{"formula": "monoclinic BiSb5Te9", "sg": "Cm, #8", "case": "isolated sheet, 2-layer stack", "xc": "r²SCAN", "calculated Eg^dir [eV]": 0.665}
{"formula": "monoclinic Ge2Sb2S2Te3", "sg": "Cm, #8", "xc": "GGA-PBEsol", "remark": "doubtful: the gap is so narrow that the bands may be crossed or inverted", "calculated band gap [eV]": 0.07}
{"formula": "MgZn4O5", "sg": "R3m", "case": "neutral O vacancy (site 4 of 5), 30-atom cell, from the pure elements", "xc": "MACE-MPA-0+D3(BJ) (machine-learned potential)", "formation energy E_f [eV]": 4.32}
{"formula": "(100)-oriented tetragonal CeRuPO surface", "sg": "P4/nmm, #129", "case": "film thickness 4.0 Å", "xc": "GGA-PBEsol", "surface energy per unit area [J/m2]": 1.63}